Calculated properties

DFT-LDA gives ZrTiPd$_2$Si$_4$ (zirconium titanium palladium silicide) (space group Pm, monoclinic) (+1% (100) biaxial strain) a density of states within about 0.2 eV of the Fermi level of 0.315 states/eV per atom.